DFT results

PBEsol predicts that Ti2AuZn (I4/mmm) has an elastic Debye temperature of 275.7 K.
PBEsol gives Rb4HgSb2 (R-3m, no. 166) an elastic Debye temperature of 107.5 K.
HSE06 gives TaW3Si8 (Pmmm) an elastic Debye temperature of 605.9 K.
PBEsol predicts that NbV2Zn3 (C2/m, no. 12) has an elastic Debye temperature of 374.6 K.
PBEsol gives Sr2IrRhIn4 (Amm2, no. 38) an elastic Debye temperature of 206.0 K.
PBEsol gives Ca2SnTe3 (Immm, no. 71) an elastic Debye temperature of 227.8 K.
PBEsol predicts that SrSn2Te3 (P-3m1) has an elastic Debye temperature of 212.4 K.
PBEsol gives GeNb3C3Sn (Amm2, no. 38) an elastic Debye temperature of 278.5 K.
PBEsol predicts that Sc2SeS (R3m, no. 160) has an elastic Debye temperature of 441.9 K.
PBEsol predicts that GaAl2As3 (Immm, no. 71) has an elastic Debye temperature of 285.6 K.
SevenNet-0+D3(BJ) (machine-learned potential) gives Mg2Cd2Se2TeS (P1, no. 1) an elastic Debye temperature of 187.0 K.
LDA gives Cd3Zn2SeTe4 (I-4m2, no. 119) an elastic Debye temperature of 180.2 K.
PET-OMat-S+D3(BJ) (machine-learned potential) gives AlB4N5 (Imm2) an elastic Debye temperature of 1510 K.
BEEF-vdW gives TaFeCoSi (F-43m, no. 216) an elastic Debye temperature of 399.5 K.
HSE06 gives RbNa2AgS2 (Pnnm, no. 58) an elastic Debye temperature of 171.9 K.
r²SCAN gives B2CTe (I-42d, no. 122) an elastic Debye temperature of 735.9 K.